DFT results

Q: What does r2SCAN give for Mg3Ni (P42/mnm)?
A: The atomic volume is 19.6 Å³ per atom.

Q: What does r2SCAN give for LaMnN2 (Pmmn)?
A: The largest local moment is 2.95 Bohr magnetons, the μ_0M is 0.00 T and the energetic preference for ferromagnetism over the lowest-lying alternative ordering is -182 meV per magnetic atom.

Task: estimate the r2SCAN result for Nb2InC MAX phase (P63/mmc).
Answer: net spin moment 0.00 μB/atom

Task: estimate the HSE06 result for Ga2Se3 (R-3c).
Answer: computed E_g 0.00 eV
As measured, Ga2Se3 (phase not stated) has a band gap of 1.9 eV.

Task: estimate the r2SCAN result for SiI2Cl (C2/m).
Answer: bulk modulus B 4 GPa

Task: estimate the r2SCAN result for Hf3Zr2Ni2 (Cmmm).
Answer: modulus of rigidity (G) 37 GPa and Young's modulus E 100 GPa

Q: What does the RPA on formation and cohesion (on r2SCAN's orbitals) give for SeS7 (P-1)?
A: The compound formation energy from RPA total energies is 0.04 eV atom⁻¹ and the atomisation energy per atom within the random phase approximation (RPA) is 2.65 eV atom⁻¹.

Q: What does r2SCAN, harmonic give for Y5Ti3N8 (R-3m)?
A: The r2SCAN-calculated lowest optical vibrational frequency at Γ (minus sign for imaginary modes) is 82 cm⁻¹, the ω_max(Γ) (r2SCAN, no LO-TO splitting) is 677 cm⁻¹, the minimum r2SCAN phonon frequency at cell-doubling zone-boundary points (negative if imaginary) is -12 cm⁻¹, the largest imaginary phonon frequency (r2SCAN, given as negative, 0 if none) is -12 cm⁻¹ and the maximum phonon wavenumber at the r2SCAN level is 677 cm⁻¹.

Task: estimate the r2SCAN+U result for delafossite LaCuO2 (R-3m).
Answer: net spin moment 0.00 μB/atom

Q: What does r2SCAN give for the (210) surface of A15 Ti3Hg (Pm-3n)?
A: The work function is 3.96 eV.

Task: estimate the r2SCAN result for EuGe2-type CaSi2(01-12).
Answer: specific surface energy 0.88 J/m²

Q: What does r2SCAN give for MnFeP2(100) (Pmc21)?
A: The specific surface energy is 1.62 J/m².